First-principles data

Compound  Symmetry  Case  Method  Result
MoW<sub>2</sub>S<sub>4</sub>Te<sub>2</sub>  Cm  -  HSE06+D3  theoretical bandgap energy 1.32 eV
Sc<sub>8</sub>C<sub>2</sub>O  C2/m  -  DFT (r2SCAN)  density of states within about 0.4 eV of the Fermi energy 0.983 states/eV per atom
RhLaAsF(101) surface  P4/nmm  10.9 Å thin film  MS-B86bl  density of states within about 0.2 eV of the Fermi energy 0.308 states/eV per atom
Al<sub>2</sub>ScN<sub>3</sub>  Cm  substitutional C on the N site (C<sub>N</sub>) (site 2 of 6), x_C = 16.7%  WC  theoretical highest occupied to lowest unoccupied eigenvalue gap 0.000 eV